Within ωB97M-V//PBE0-D3(BJ), gaseous Al(NMe2)2 is found to have an electronic ground-state spin multiplicity of 2. Within ωB97M-V//ωB97X-D3(BJ), gaseous NiOBr⁻ (anion of: bromooxonickel) is found to have a ground state multiplicity M of 3. Within ωB97M-V//ωB97X-D3(BJ), gaseous Ni(CH3)Cl is found to have a multiplicity of the most stable spin state of 3. gaseous Mo(NtBu)(OH) (name: (tert-butylimido)(hydroxo)molybdenum) was studied in ωB97M-V//ωB97X-D3(BJ), where its ground state multiplicity M equals 4.